DFT results

DFT-PBE gives the (11-20) surface plane of ordered In<sub>0.2</sub>Ga<sub>0.8</sub>Sb [R3m] (t<sub>film</sub> = 4.4 Å) (remark: doubtful: it includes the strain energy of another functional's geometry) a surface energy per unit area of 0.3 J m-2.

PBE+D3 gives the (110) surface plane of rock-salt RbBr (t<sub>film</sub> = 14.5 Å) (remark: doubtful: it includes the strain energy of another functional's geometry) a surface energy per unit area of 0.4 J m-2.

MACE-MPA-0+D3(BJ) (machine-learned potential) gives the (100) surface plane of ordered Sn<sub>0.5</sub>Si<sub>0.5</sub>O<sub>2</sub> [P-42<sub>1</sub>m] (t<sub>film</sub> = 6.7 Å) a surface energy per unit area of 1.3 J m-2.

DFT-PBE predicts that the (11-20) surface plane of ordered In<sub>0.75</sub>Al<sub>0.25</sub>N [P3m1] (t<sub>film</sub> = 5.1 Å) (remark: doubtful: it includes the strain energy of another functional's geometry) has a surface energy per unit area of 1.3 J m-2.

DFT-PBEsol predicts that the (100) surface plane of CaMnSi [P4/nmm] (t<sub>film</sub> = 5.8 Å) has a surface energy per unit area of 1.3 J m-2.

PBE+D3(BJ) gives the (11-20) surface plane of Sn<sub>2</sub>CGe [R3m] (t<sub>film</sub> = 7.7 Å) (remark: doubtful: it includes the strain energy of another functional's geometry) a surface energy per unit area of 0.7 J m-2.

Tersoff (force field) gives the (010) surface plane of SiO<sub>2</sub> [Cc] (t<sub>film</sub> = 8.7 Å) a surface energy per unit area of 1.6 J m-2. Experiment gives SiO2 (amorphous) a mean surface energy of 0.259 J/m² (296 K, surface in air, HF solution calorimetry).

PET-OMat-S (machine-learned potential) predicts that the (010) surface plane of Nb<sub>3</sub>AsP<sub>2</sub> [Imm2] (t<sub>film</sub> = 10.1 Å) has a surface energy per unit area of 2.3 J m-2.

PET-OMAD-S (machine-learned potential) predicts that the (111) surface of Mg3Sn [Pm-3m] (12.8 Å film) has a surface energy per unit area of 0.6 J m-2.

DFT-PBE gives the (001) surface plane of IrCoGeSi [P2<sub>1</sub>] (t<sub>film</sub> = 14.3 Å) a surface energy per unit area of 1.8 J m-2.

PBE+rVV10L predicts that the (110) surface plane of Au [Im-3m] (t<sub>film</sub> = 4.6 Å) (remark: doubtful: it includes the strain energy of another functional's geometry) has a surface energy per unit area of 1.0 J m-2. Experiment gives Au (Fm-3m) a mean surface energy of 1.35 J/m² (solid-vapor interface).

DFT (LDA) predicts that the (010) surface plane of TiVWN<sub>3</sub> [Amm2] (t<sub>film</sub> = 8.5 Å) (remark: doubtful: it includes the strain energy of another functional's geometry) has a surface energy per unit area of 3.5 J m-2.

DFT-PBE predicts that the (010) surface plane of Ga<sub>2</sub>AlNAs<sub>2</sub> [Imm2] (t<sub>film</sub> = 3.8 Å) has a surface energy per unit area of 0.4 J m-2.

r2SCAN+rVV10 gives the (10-10) surface plane of MgS [P6<sub>3</sub>mc] (t<sub>film</sub> = 7.0 Å) (remark: doubtful: it includes the strain energy of another functional's geometry) a surface energy per unit area of 0.8 J m-2.

rigid-ion Morse (force field) gives the (111) surface of Cu2O [Pn-3m] (9.9 Å film) a surface energy per unit area of 0.7 J m-2.

SevenNet-0 (machine-learned potential) predicts that the (110) surface plane of LiBiI<sub>4</sub> [Imma] (t<sub>film</sub> = 9.4 Å) has a surface energy per unit area of 0.1 J m-2.